Within DFT-r2SCAN, CsLuS2 (No. 194) is found to have a lattice thermal conductivity in its best direction at 300 K by the Boltzmann equation in r2SCAN of 4.55 W/(m K).
Al4CO4 (Cmc21) was studied in DFT-r2SCAN, where its lattice thermal conductivity in its best direction at 300 K by the Boltzmann equation in r2SCAN equals 59.75 W/(m K).
Within DFT-r2SCAN, Ag2HfTe3 (C2/m) is found to have a lattice thermal conductivity in its best direction at 300 K by the Boltzmann equation in r2SCAN of 1.02 W/(m K).
Within r2SCAN+rVV10, chalcopyrite AgGaS2 (No. 122) is found to have a lattice thermal conductivity in its best direction at 300 K by the Boltzmann equation in r2SCAN of 0.99 W/(m K).
BeCdGe2As4 (I-4) was studied in DFT-r2SCAN, where its lattice thermal conductivity in its best direction at 300 K by the Boltzmann equation in r2SCAN equals 15.25 W/(m K).
Within DFT-r2SCAN, Cd6PdO8 (No. 225) is found to have a lattice thermal conductivity in its best direction at 300 K by the Boltzmann equation in r2SCAN of 5.64 W/(m K).
Within DFT-r2SCAN, LaTaN3 (No. 14) is found to have a lattice thermal conductivity in its best direction at 300 K by the Boltzmann equation in r2SCAN of 6.78 W/(m K).
Mg8ZnN6 (No. 193) was studied in DFT-r2SCAN, where its lattice thermal conductivity in its best direction at 300 K by the Boltzmann equation in r2SCAN equals 8.38 W/(m K) and its share of the lattice thermal conductivity in r2SCAN at 300 K that is left in grains of 50 nm equals 57.9 %.
Within DFT-r2SCAN, AgGaTeSe (No. 9) (temperature: 300) is found to have a lattice thermal conductivity in its best direction at 300 K by the Boltzmann equation in r2SCAN of 1.14 W/(m K), a mean lattice thermal conductivity with one isotope of each element at 300 K by the Boltzmann equation in r2SCAN of 1.09 W/(m K), a share of the heat-carrying phonons' scattering that is by four-phonon collisions at 300 K by the Boltzmann equation in r2SCAN of 23.4 %, a free path beyond which half of the heat is carried at 300 K by the Boltzmann equation in r2SCAN of 36.9 nm, a lattice thermal conductivity along a at 300 K by the Boltzmann equation in r2SCAN of 1.13 W/(m K) and a lattice thermal conductivity along b at 300 K by the Boltzmann equation in r2SCAN of 1.03 W/(m K).
PbCu2O2 (C2/c) was studied in DFT-r2SCAN, where its lattice thermal conductivity in its best direction at 300 K by the Boltzmann equation in r2SCAN equals 3.50 W/(m K).
BeCdSi2As4 (No. 82) was studied in DFT-r2SCAN, where its lattice thermal conductivity in its best direction at 300 K by the Boltzmann equation in r2SCAN equals 17.90 W/(m K).
AgTa3O8 (Ibam) was studied in DFT-r2SCAN, where its lattice thermal conductivity in its best direction at 300 K by the Boltzmann equation in r2SCAN equals 3.67 W/(m K).
Within DFT-r2SCAN, ordered CdSn0.5Ge0.5N2 (No. 31) is found to have a lattice thermal conductivity in its best direction at 300 K by the Boltzmann equation in r2SCAN of 26.88 W/(m K).
ordered Mg0.5Hg0.5Se0.5S0.5 (No. 156) was studied in r2SCAN+rVV10, where its lattice thermal conductivity in its best direction at 300 K by the Boltzmann equation in r2SCAN equals 2.36 W/(m K).
Within DFT-r2SCAN, Mg3SeS2 (No. 164) (temperature: 300) is found to have a lattice thermal conductivity in its best direction at 300 K by the Boltzmann equation in r2SCAN of 6.02 W/(m K), a mean lattice thermal conductivity with one isotope of each element at 300 K by the Boltzmann equation in r2SCAN of 5.89 W/(m K), a share of the heat-carrying phonons' scattering that is by four-phonon collisions at 300 K by the Boltzmann equation in r2SCAN of 12.0 %, a free path beyond which half of the heat is carried at 300 K by the Boltzmann equation in r2SCAN of 14.2 nm, a lattice thermal conductivity along a at 300 K by the Boltzmann equation in r2SCAN of 6.02 W/(m K) and a lattice thermal conductivity along b at 300 K by the Boltzmann equation in r2SCAN of 6.02 W/(m K).
Within DFT-r2SCAN, ordered In0.875Al0.125P (No. 216) is found to have a lattice thermal conductivity in its best direction at 300 K by the Boltzmann equation in r2SCAN of 36.78 W/(m K) and a rise in the lattice thermal conductivity in r2SCAN at 300 K with one isotope of each element of 0.9 %.
Within r2SCAN+rVV10, CaZnSe2 (No. 31) is found to have a lattice thermal conductivity in its best direction at 300 K by the Boltzmann equation in r2SCAN of 3.84 W/(m K).
Within DFT-r2SCAN, Y2ZrO5 (No. 62) is found to have a lattice thermal conductivity in its best direction at 300 K by the Boltzmann equation in r2SCAN of 7.64 W/(m K).
Within r2SCAN+rVV10, Cs2Zn3SnP4 (No. 21) (temperature: 300) is found to have a lattice thermal conductivity in its best direction at 300 K by the Boltzmann equation in r2SCAN of 2.35 W/(m K), a mean lattice thermal conductivity with one isotope of each element at 300 K by the Boltzmann equation in r2SCAN of 2.02 W/(m K), a share of the heat-carrying phonons' scattering that is by four-phonon collisions at 300 K by the Boltzmann equation in r2SCAN of 12.0 %, a free path beyond which half of the heat is carried at 300 K by the Boltzmann equation in r2SCAN of 20.2 nm, a lattice thermal conductivity along a at 300 K by the Boltzmann equation in r2SCAN of 1.42 W/(m K) and a lattice thermal conductivity along b at 300 K by the Boltzmann equation in r2SCAN of 2.35 W/(m K).
Within DFT-r2SCAN, CsNdCdTe3 (Cmcm) is found to have a lattice thermal conductivity in its best direction at 300 K by the Boltzmann equation in r2SCAN of 1.08 W/(m K) and a rise in the lattice thermal conductivity in r2SCAN at 300 K with one isotope of each element of 0.62 %.
SrCaSi (No. 62) was studied in DFT-r2SCAN, where its lattice thermal conductivity in its best direction at 300 K by the Boltzmann equation in r2SCAN equals 2.58 W/(m K).
Within r2SCAN+rVV10, AgGa3As2Se2 (No. 115) is found to have a lattice thermal conductivity in its best direction at 300 K by the Boltzmann equation in r2SCAN of 2.81 W/(m K).
Within DFT-r2SCAN, fergusonite LuNbO4 is found to have a lattice thermal conductivity in its best direction at 300 K by the Boltzmann equation in r2SCAN of 5.52 W/(m K).
Within r2SCAN+rVV10, In2GeTe (No. 122) is found to have a lattice thermal conductivity in its best direction at 300 K by the Boltzmann equation in r2SCAN of 5.65 W/(m K).